At the r2SCAN level, VFe2Ni5 [I4/mmm, No. 139] (remark: doubtful) shows a DOS within ~0.2 eV of EF of 0.550 states/eV per atom, an electron spin polarization in an energy window around EF of -69.55 %, a Voigt–Reuss–Hill shear modulus of 102.0 GPa, a polycrystalline Young's modulus (Hill) of 260.7 GPa, an elastic modulus C11 of 380.3 GPa and an elastic modulus C12 of 56.23 GPa.
At the r2SCAN level, SnZn4Se5 [I4/mmm] shows a DOS within ~0.2 eV of EF of 0.177 states/eV per atom.
According to MGGAC, Zn8Ag [I4/mmm, No. 139] has a DOS within ~0.2 eV of EF of 0.334 states/eV per atom.
At the HSE06 level, CaCu4In [F-43m] (at 6 GPa) shows a DOS within ~0.2 eV of EF of 0.322 states/eV per atom.
According to HSE06, Pu2Rh2In [P4/mbm, No. 127] (sheared by +4.5% between the [110] and [001] axes) has a DOS within ~0.2 eV of EF of 0.448 states/eV per atom, an electron spin polarization in an energy window around EF of 20.55 % and a maximum atom-resolved spin moment of 4.669 Bohr magnetons.
According to rSCAN, Hf6CoGa2 [P-62m, No. 189] has a DOS within ~0.2 eV of EF of 1.012 states/eV per atom.
According to r2SCAN-L, Cu3CS4 [I-42m, No. 121] (uniaxial strain ε = +0.5% along [001]) (remark: doubtful: the average over energy may be far from the value at the Fermi level itself, and can even change the other way) has a DOS within ~0.2 eV of EF of 0.650 states/eV per atom.
According to mBEEF, Co5B2 [Cmmm] has a DOS within ~0.2 eV of EF of 0.523 states/eV per atom, an electron spin polarization in an energy window around EF of -29.21 % and a maximum atom-resolved spin moment of 1.894 Bohr magnetons.
At the r2SCAN level, YNi2B2 [Fddd] (-1% uniaxial strain along [001]) shows a DOS within ~0.2 eV of EF of 0.482 states/eV per atom, an energy relative to the unstrained structure of 0.374 meV/atom and a stress along the uniaxial loading direction (positive for tension) of -1.206 GPa.
At the LDA level, Mg3Ni2In2 [R-3m] shows a DOS within ~0.2 eV of EF of 0.331 states/eV per atom.
According to HSE06, Pb3HgTe4 [P4/mmm, No. 123] (under 8 GPa) (remark: doubtful: the average over energy may be far from the value at the Fermi level itself, and can even change the other way) has a DOS within ~0.2 eV of EF of 0.188 states/eV per atom.
According to LDA, Co2NiPt2 [R3m, No. 160] has a DOS within ~0.2 eV of EF of 1.935 states/eV per atom, an electron spin polarization in an energy window around EF of -75.06 % and a maximum atom-resolved spin moment of 1.865 Bohr magnetons.
According to LDA, CaScSb2 [I4/mmm] (+3.6% biaxial strain in the (001) plane) has a DOS within ~0.2 eV of EF of 0.690 states/eV per atom, an energy relative to the unstrained structure of 18.95 meV/atom and an average in-plane normal stress (+ tensile, − compressive) of 3.016 GPa.
According to MS0, MnCo2Zn3 [Cmmm, No. 65] (+1% isotropic strain within the (001) plane) has a DOS within ~0.2 eV of EF of 0.497 states/eV per atom, an electron spin polarization in an energy window around EF of -47.60 % and a maximum atom-resolved spin moment of 3.485 Bohr magnetons.
At the r2SCAN level, BaSr2Hg4 [Immm, No. 71] shows a DOS within ~0.2 eV of EF of 0.758 states/eV per atom.
According to PBEsol, V3PdN [Pm-3m, No. 221] has a DOS within ~0.2 eV of EF of 0.956 states/eV per atom, a Voigt–Reuss–Hill shear modulus of 115.9 GPa, a polycrystalline Young's modulus (Hill) of 301.6 GPa, an elastic modulus C11 of 435.0 GPa, an elastic modulus C12 of 161.5 GPa and an elastic modulus C44 of 103.8 GPa.
According to OFR2, MnRu5Al4 [P4/mmm, No. 123] has a DOS within ~0.2 eV of EF of 0.681 states/eV per atom, an electron spin polarization in an energy window around EF of 14.52 % and a maximum atom-resolved spin moment of 2.623 Bohr magnetons.
According to MS1, A15 Mo3Pt [Pm-3n] (-2% biaxial strain in the (001) plane) has a DOS within ~0.2 eV of EF of 0.950 states/eV per atom, an energy relative to the unstrained structure of 23.96 meV/atom and an average in-plane normal stress (+ tensile, − compressive) of -12.95 GPa.
At the LAK level, Hg2Ga3AlIn2 [Immm, No. 71] shows a DOS within ~0.2 eV of EF of 0.310 states/eV per atom.
According to GAM, CsRbIrCl4Br2 [I-4m2, No. 119] (+1.2% isotropic strain within the (001) plane) (remark: doubtful: the average over energy may be far from the value at the Fermi level itself, and can even change the other way) has a DOS within ~0.2 eV of EF of 0.755 states/eV per atom.
At the SCAN level, HfLi4Zn [F-43m, No. 216] shows a DOS within ~0.2 eV of EF of 0.343 states/eV per atom.
At the SCAN level, MnAl2 [P4/mmm] (on the lattice of MnGa2) shows a DOS within ~0.2 eV of EF of 0.420 states/eV per atom, a mean Fermi speed of 5.392 10⁵ m/s, an electron spin polarization in an energy window around EF of -14.37 % and a maximum atom-resolved spin moment of 2.186 Bohr magnetons.
According to r2SCAN+rVV10, Fe2Al3 [I4/mmm] (remark: doubtful) has a DOS within ~0.2 eV of EF of 0.832 states/eV per atom.
At the HSE06 level, Pt5AuP [P4/mmm, No. 123] shows a DOS within ~0.2 eV of EF of 0.469 states/eV per atom.